compound & symmetry & method & result \\
\hline
ZrO(SO4) & No. 62 & r²SCAN & S quadrupolar coupling magnitude 1.74 MHz; max. NQR freq. (S) 0.993 MHz \\
Ra3Gd2MoO9 & P-3m1 & r²SCAN & Mo quadrupolar coupling magnitude 0.662 MHz; max. NQR freq. (Mo) 0.199 MHz \\